Calculated properties

HSE06 on r2SCAN geometries predicts that an O atom (neighbours Ga at 1.84 Å (which has 4 O), Ga at 1.92 Å (5 O), Ga at 2.01 Å (6 O); 2.8 Å from the defect) at an O vacancy holding one H (charge -1; as H on metal; the missing O was bonded to 3 Ga; nearest metals Ga at 1.9 Å, Ga at 2.1 Å, Ga at 2.2 Å, Ga at 3.2 Å and Ga at 3.3 Å) in amorphous In-Ga mixed oxide with a molar In-to-Ga ratio of 1:5 (remark: such values missed their lab check; a learned potential made the glass; metals trap two of the electrons, and in HSE06 such forms are almost never as stable as charge +1) has a ¹⁷O C_Q of 4.72 MHz and an EFG asymmetry parameter η of 0.52.
HSE06 on r2SCAN geometries predicts that an O atom (bonded to 1 In, 1 Ga and 2 Zn; 2.89 Å from the defect) at an O vacancy holding one H (charge +1; as H on metal; the missing O was bonded to 3 In and 1 Zn; nearest metals In at 2.0 Å, Zn at 2.3 Å, In at 2.4 Å, In at 2.5 Å and Zn at 2.8 Å) in amorphous oxide with a metal composition of In:Ga:Zn = 2:1:3 (remark: such values missed their lab check; a learned potential made the glass) has a ¹⁷O C_Q of -2.50 MHz.
HSE06 on r2SCAN geometries predicts that an O atom (bonded to 1 In and 2 Ga; 2.63 Å from the defect) at an O vacancy with one H 4.3 Å away (charge +1; as H on metal; the missing O was bonded to 1 In and 2 Ga; the metals nearest to the vacant site are Ga at 1.9 Å, In at 2.0 Å, Ga at 2.3 Å, In at 2.9 Å and Ga at 3.5 Å) in amorphous In-Ga mixed oxide with a molar In-to-Ga ratio of 1:2 (remark: such values missed their lab check; a learned potential made the glass) has a ¹⁷O C_Q of 6.77 MHz.
r2SCAN predicts that an O atom (bonded to 4 Zn; 2.95 Å from the defect) at an O vacancy holding one H (charge +1; as H on metal; the missing O was bonded to 1 In and 3 Zn; nearest metals Zn at 2.0 Å, Zn at 2.2 Å, In at 2.6 Å, Zn at 2.7 Å and Zn at 3.2 Å) in amorphous In-Zn oxide (In:Zn = 1:5) (remark: such values missed their lab check; a learned potential made the glass) has a ¹⁷O C_Q of -0.91 MHz and an EFG asymmetry parameter η of 0.27.
r2SCAN predicts that an O atom (bonded to 1 Ga and 2 Zn; 3.85 Å from the defect) at interstitial H (charge +1; as a hydroxyl; nearest metals Ga at 2.4 Å, Zn at 2.6 Å, Ga at 3.2 Å, Zn at 3.4 Å and Zn at 3.6 Å) in amorphous Ga-Zn mixed oxide with a molar Ga-to-Zn ratio of 1:1 (remark: such values missed their lab check; a learned potential made the glass; includes a lasting rearrangement of the glass) has a ¹⁷O C_Q of 4.86 MHz and an EFG asymmetry parameter η of 0.34.
HSE06 on r2SCAN geometries predicts that an O atom (bonded to 1 In, 1 Ga and 1 Zn at 1.82 to 2.14 Å) (the higher in coupling of 2 such) in amorphous oxide with a metal composition of In:Ga:Zn = 3:2:1 (sample 6, generated by quenching, no defect introduced) (remark: such values missed their lab check; a learned potential made the glass; the sign means little, as η is near 1) has a ¹⁷O C_Q of 4.75 MHz.
r2SCAN predicts that an O atom (bonded to 2 In and 1 Zn at 1.92 to 2.13 Å) in amorphous In-Ga-Zn oxide (In:Ga:Zn = 2:1:2) (defect-free, quenched sample 6) (remark: such values missed their lab check; a learned potential made the glass) has a ¹⁷O C_Q of 2.85 MHz and an EFG asymmetry parameter η of 0.46.
HSE06 on r2SCAN geometries predicts that an O atom (bonded to 4 In at 2.07 to 2.46 Å) in amorphous In-Zn mixed oxide with a molar In-to-Zn ratio of 5:1 (sample 7, generated by quenching, no defect introduced) (remark: such values missed their lab check; a learned potential made the glass) has a ¹⁷O C_Q of 3.59 MHz.
HSE06 on r2SCAN geometries predicts that an O atom (bonded to 2 In, 1 Ga and 1 Zn at 1.92 to 2.21 Å) in amorphous oxide with a metal composition of In:Ga:Zn = 3:1:1 (sample 6, generated by quenching, no defect introduced) (remark: such values missed their lab check; a learned potential made the glass) has a ¹⁷O C_Q of 1.91 MHz.
LAK on r2SCAN geometries predicts that an O atom (bonded to 1 In, 1 Ga and 1 Zn; 3.00 Å from the defect) at an O vacancy (charge 0; the missing O was bonded to 1 In and 2 Ga; nearest metals Ga at 1.3 Å, In at 1.9 Å, Ga at 2.0 Å, Zn at 3.3 Å and Ga at 3.4 Å) in amorphous oxide with a metal composition of In:Ga:Zn = 1:4:1 (remark: such values missed their lab check; a learned potential made the glass) has a ¹⁷O C_Q of 4.98 MHz.
r2SCAN gives an O atom (bonded to 2 Ga and 1 Zn; 2.62 Å from the defect) at interstitial H (charge +1; as a hydroxyl; nearest metals Ga at 2.3 Å, Ga at 2.4 Å, Ga at 2.6 Å, Zn at 2.6 Å and Ga at 3.1 Å) in amorphous Ga-Zn mixed oxide with a molar Ga-to-Zn ratio of 5:1 (remark: such values missed their lab check; a learned potential made the glass) a ¹⁷O C_Q of 4.98 MHz and an EFG asymmetry parameter η of 0.61.
LAK on r2SCAN geometries gives an O atom (bonded to 4 Zn; 3.26 Å from the defect) at an O vacancy holding one H (charge +1; as H on metal; the missing O was bonded to 2 In and 2 Zn; nearest metals Zn at 1.9 Å, Zn at 2.2 Å, In at 2.4 Å, In at 2.4 Å and Zn at 3.1 Å) in amorphous In-Zn mixed oxide with a molar In-to-Zn ratio of 1:3 (remark: such values missed their lab check; a learned potential made the glass) a ¹⁷O C_Q of -1.56 MHz.
r2SCAN predicts that an O atom (bonded to 4 In at 2.14 to 2.36 Å) in amorphous oxide with a metal composition of In:Ga:Zn = 2:3:1 (sample 4, generated by quenching, no defect introduced) (remark: such values missed their lab check; a learned potential made the glass; the sign means little, as η is near 1) has a ¹⁷O C_Q of 2.51 MHz and an EFG asymmetry parameter η of 0.95.
r2SCAN gives an O atom (bonded to 3 Ga; 2.70 Å from the defect) at an O vacancy with one H 2.5 Å away (charge -1; as H on metal; the missing O was bonded to 3 Ga; the metals nearest to the vacant site are Ga at 1.1 Å, Ga at 1.6 Å, Ga at 2.5 Å, Ga at 3.1 Å and Ga at 3.4 Å) in amorphous Ga2O3 (remark: such values missed their lab check; a learned potential made the glass; metals trap two of the electrons) a ¹⁷O C_Q of 5.80 MHz and an EFG asymmetry parameter η of 0.28.
r2SCAN predicts that an O atom (bonded to 2 In, 1 Ga and 1 Zn; 2.75 Å from the defect) at an O vacancy holding one H (charge -1; as H on metal; the missing O was bonded to 2 In and 1 Ga; nearest metals In at 1.6 Å, In at 2.1 Å, Ga at 2.4 Å, Zn at 3.6 Å and In at 3.9 Å) in amorphous oxide with a metal composition of In:Ga:Zn = 10:1:1 (remark: such values missed their lab check; a learned potential made the glass; it may ionize in a larger cell; metals trap two of the electrons, and in HSE06 such forms are almost never as stable as charge +1) has a ¹⁷O C_Q of 2.19 MHz and an EFG asymmetry parameter η of 0.26.
r2SCAN predicts that an O atom (bonded to 1 In and 3 Zn; 3.87 Å from the defect) at an O vacancy (charge 0; the missing O was bonded to 1 In and 3 Zn; nearest metals In at 1.5 Å, Zn at 1.9 Å, Zn at 2.2 Å, Zn at 2.9 Å and Zn at 3.3 Å) in amorphous In-Zn mixed oxide with a molar In-to-Zn ratio of 1:1 (remark: such values missed their lab check; a learned potential made the glass; the sign means little, as η is near 1) has a ¹⁷O C_Q of 2.91 MHz and an EFG asymmetry parameter η of 0.92.